Simulation summary

compound	case	functional	remark	result
a-InGaZnO₄ (cooling rate 270 K/ps)	O atom (bonded to 2 Ga and 2 Zn; 3.45 Å from the defect) at interstitial H (charge +1; as a hydroxyl; nearest metals In at 2.5 Å, Zn at 2.5 Å, Zn at 2.7 Å, Zn at 2.7 Å and In at 2.7 Å)	DFT (r2SCAN)	not checked against measurements; a learned potential made the glass; without the cell's charged background, about 0.2 eV higher per unit of positive charge; with the core hole its sign may differ	O 1s XPS binding energy shift (initial-state approximation) referenced to the mean of all O sites in the defect-free film 0.49 eV; defect-induced initial-state shift in the O 1s binding energy of the same atom 0.10 eV
atomic Cl adsorbed on α-cristobalite SiO2(101) with 4.9 single silanols per nm²	areal density of adsorbates: 0.61 nm⁻²	r²SCAN+rVV10	-	distortion energy of the surface on adsorption 0.21 eV; adsorbate-surface interaction energy relative to the deformed fragments -0.69 eV; change in nonlocal dispersion energy on adsorption -0.08 eV; zero-point energy change upon adsorption (ΔZPE) 0.02 eV; highest harmonic vibrational frequency of the adsorbate 149 cm⁻¹
isolated HfO₂(111) slab of 5 cation planes built from the cubic P4̄3m phase	2 H₂O adsorbed on each surface per 44 Å² cell	r²SCAN on r²SCAN+rVV10 geometries	not checked against measurements	ΔE_bulk of the parent phase relative to the m-phase (P21/c) 176.4 meV per cation
bare ruthenium(0001)	reaction OctSH → C8H17S* + H* (by C-H scission; OctSH = 1-octanethiol), 1.57 nm² periodic slab model	optB88-vdW//r²SCAN+rVV10	not checked against measurements	energy of the adsorbed products relative to the separated reactants, with surface annealing -2.24 eV